vacuum-separated Hf0.5Zr0.5O2 (101) slab containing 6 cation planes and constructed from the tetragonal structure (space group P42/nmc), indexed on a 3.6 × 3.6 × 5.2 Å cell, Hf and Zr in alternate planes, bare, doped with 1 Y for Hf and 1 interstitial H per 45 Å² cell, dopants in the second cation layer by r²SCAN on r²SCAN+rVV10 geometries (remark: not checked against measurements; the doped film is only metastable) → Y solution energy with bixbyite Y2O3 and H2O as sources and monoclinic HfO2 as sink -0.266 eV per Y, doping-induced change in the vacuum level difference (dopant-side surface minus opposite surface) 0.03 eV
free-standing (-111) slab of monoclinic (P21/c) HfO2 with 6 cation layers, each face with 2 H2O taken up, 2 Y-for-Hf substitution plus 1 O vacancy per 44 Å² cell, dopants at the surface by r²SCAN+rVV10 (remark: not checked against measurements; includes a lasting rearrangement of the host) → energy to dissolve bixbyite Y2O3 in the host and precipitate monoclinic HfO2 -0.174 eV per Y